{"formula": "ordered Sc₁.₅In₀.₅BN₃", "sg": "C2, monoclinic", "xc": "LDA", "atomic volume [Å³ per atom]": 12.0}
{"formula": "YLaTe₆", "sg": "Amm2, orthorhombic", "case": "(001) biaxial strain, ε = +1.6%", "xc": "PBE+D3(BJ)", "atomic volume [Å³ per atom]": 30.5}
{"formula": "Sr3CuVO6", "sg": "R-3c", "xc": "r2SCAN", "max. atomic spin moment m_s [μB]": 0.000}
{"formula": "ZrSi₅C₆", "sg": "P3m1, trigonal", "xc": "r2SCAN", "electron effective mass [mₑ]": 0.83}
{"formula": "Nb₄Cu₂O₁₁", "sg": "C2/m, monoclinic", "xc": "SevenNet-0+D3(BJ) (machine-learned potential)", "K_0 [GPa]": 76}
{"formula": "Sr2RuPbO6", "sg": "I4/m", "case": "on the lattice of Sr2RuSnO6", "xc": "PBEsol", "average nearest-neighbor distance [angstrom]": 2.067, "mean bond length between the Pb site and its 6 nearest neighbours [angstrom]": 2.147}
{"formula": "KNO₂", "sg": "Imm2, orthorhombic", "xc": "r2SCAN", "frequency of the lowest Γ-point optical mode (negative values denote imaginary frequencies) [cm^-1]": 93.68}
{"formula": "Ce3ZrO8", "sg": "P4/mmm", "xc": "PBE+U+D3(BJ)-ATM", "atomic volume [Å³ per atom]": 12.8}